Simulation summary

| Formula | System | Method | Remark | Calculated change in the band gap (undoped host with as many electrons in jellium) [eV] | Optical effective mass (undoped host with as many electrons in jellium) [m_e] | Unscreened plasma energy (undoped host with as many electrons in jellium) [eV] |
|---|---|---|---|---|---|---|
| F-43m 3C-SiC with Bi impurities filling 3.7% of the Si sites (N_Bi = 1.8×10²¹ cm⁻³) | periodic array of neutral dopants, at the undoped r2SCAN lattice, no spin-orbit coupling | HSE06 on r2SCAN geometries | this method missed its lab check | -0.076 | 0.363 | 2.61 |